Simulation summary

r²SCAN predicts that Li4 O4 Si1 in Cmcm has a formation enthalpy of -2.55 eV/atom. Experiment gives Li4 O4 Si1 (P21/m) a formation enthalpy of -543.2 kcal/mol (single crystal, 298 K). r²SCAN predicts that Tl3TaS4 in I-43m has a formation enthalpy of -0.82 eV/atom. GGA-PBE gives the nickel tin sulfide NiSnS in P213 a formation enthalpy of -0.39 eV/atom. r2SCAN+U gives Cr2SiO5 in C2/c a formation enthalpy of -2.53 eV/atom. r²SCAN gives Cu1 La1 O1 Se1 in P4/nmm a formation enthalpy of -2.22 eV/atom. r²SCAN predicts that Gd2Bi4O9 in P42/mcm has a formation enthalpy of -2.06 eV/atom. r2SCAN+rVV10 predicts that the lithium manganese telluride Li2Mn3Te4 in I-42m has a formation enthalpy of -0.75 eV/atom. r²SCAN predicts that O8 Si3 Te1 in C2 has a formation enthalpy of -2.46 eV/atom. r²SCAN gives H2 K4 Mn3 S6 in C2 a formation enthalpy of -1.12 eV/atom. r²SCAN predicts that Be2TcN3 in Cm (no spin) has a formation enthalpy of -0.58 eV/atom. r2SCAN+U gives Co4 Ge1 Mg2 O8 in I4/mmm a formation enthalpy of -1.89 eV/atom. r²SCAN predicts that the Gd-Pt-Au-Bi compound Gd3Pt2AuBi3 in P3m1 has a formation enthalpy of -0.97 eV/atom. HSE predicts that α-YSF in P4/nmm has a formation enthalpy of -3.22 eV/atom. r2SCAN+U predicts that Mg2MnWO6 in R3 has a formation enthalpy of -2.54 eV/atom. GGA-PBE gives the Ta-Ga-Sn compound Ta6GaSn in Pm-3 a formation enthalpy of -0.04 eV/atom. GGA-PBE gives W3Os5 in P63/mmc a formation enthalpy of 0.03 eV/atom.